hydroxylated m-ZrO2(-111) with 4.5 bridging OH/nm², tetrakis(dimethylamido)hafnium adsorbed on a full inhibitor layer of bis(dimethylamino)dimethylsilane (bound by SiMe2(NMe2)2 + H* → SiC4H12N* + C2H7N; 2.3 per nm²), simulation cell cross-section 1.33 nm² | rev-vdW-DF2//r2SCAN+rVV10 (remark: not checked against measurements; the reference layer relaxed to a lower form) | molecular adsorption energy (negative if bound): -0.47 eV
the reaction CCCHCC* → CHCC* + C2* on Al/Rh-terminated RhAl(110) | rev-vdW-DF2 (remark: not checked against measurements) | reaction energy (each species adsorbed separately): 0.77 eV